DFT (PBE) gives indium on the aluminum site (In_{Al}) in AlZn (R-3m) (1/16 substitution) an average DOS within approximately ±0.4 eV of the Fermi level of 0.324 states/eV per atom.
DFT (r2SCAN) predicts that Cu6ZnBi (P-6m2) has an average DOS within approximately ±0.4 eV of the Fermi level of 0.288 states/eV per atom.
r2SCAN+rVV10 predicts that TaMoSe4 (P-6m2) (under -0.75% of biaxial strain in the (0001) plane) has an average DOS within approximately ±0.4 eV of the Fermi level of 0.347 states/eV per atom.
vdW-DF-C09 gives ordered Hf0.75Zr0.25C (Cmmm) an average DOS within approximately ±0.4 eV of the Fermi level of 0.149 states/eV per atom.
LAK predicts that Sb substituting for Nb (next to 3 S and 3 Se) in Nb2Mo2SSe7 (P3m1) (25% Sb) has an average DOS within approximately ±0.4 eV of the Fermi level of 0.327 states/eV per atom.
DFT (r2SCAN) gives phosphorus on the sulfur site (P_{S}) in WTaSSe3 (P3m1) (1/4 substitution) an average DOS within approximately ±0.4 eV of the Fermi level of 0.368 states/eV per atom.
DFT (PBEsol) predicts that Sc substituting for Ta (site 1 of 4) in TaSiC2 (P3m1) (1 in 12) (remark: doubtful: the average over energy may be far from the value at the Fermi level itself, and can even change the other way) has an average DOS within approximately ±0.4 eV of the Fermi level of 0.242 states/eV per atom.
DFT (PBE) predicts that the (0001) surface of Fe2S3 (R-3c) (7.0 Å film) (remark: doubtful) has an average DOS within approximately ±0.4 eV of the Fermi level of 1.226 states/eV per atom.
DFT (r2SCAN) gives Ga substituting for Ge (next to 2 Ge and 6 Pt) in Pt8Ge3Si5 (Pm) (1 in 6) an average DOS within approximately ±0.4 eV of the Fermi level of 0.239 states/eV per atom.
PBE+D3(BJ) gives the (11-20) face of NiAs-type aluminum arsenide (P63/mmc) (slab thickness = 9.4 Å) an average DOS within approximately ±0.4 eV of the Fermi level of 0.250 states/eV per atom.
DFT (r2SCAN) gives a neutral missing titanium atom (v_{Ti}) in C54-titanium disilicide ((001)-oriented, in-plane biaxial strain of +2.4%, supercell size 36 atoms) an average DOS within approximately ±0.4 eV of the Fermi level of 0.398 states/eV per atom.
DFT (PBEsol) predicts that a neutral missing carbon atom (v_{C}) in WNbCN (Pmm2) (supercell of 32 atoms) has an average DOS within approximately ±0.4 eV of the Fermi level of 0.226 states/eV per atom.